First-principles data

crystal & symmetry & case & method & volume [Å³ per atom] \\
\hline
ZrNb₃C₄ & Cmmm & - & SOGGA & 11.3 \\
PbSnS₂ & C2/m & - & PET-OMat-S (machine-learned potential) & 26.0 \\
Hg₃BeSeTe₃ & Pmm2 & - & DFT (r2SCAN) & 30.4 \\
FeNi₂Te₄ & C2/m & 5 GPa & DFT (PBEsol) & 18.3 \\
Cd₃SeS₂ & Cmc2₁ & - & PET-OMat-S+D3(BJ) (machine-learned potential) & 26.3 \\
AlGe₃C₃N & Pm & - & DFT (r2SCAN) & 11.6 \\
IrAgCuAl & F4̄3m & - & r²SCAN+rVV10 & 13.8 \\
In₂Al₂PSb₃ & Pmm2 & - & PBEsol+D3(BJ)+SOC & 28.3 \\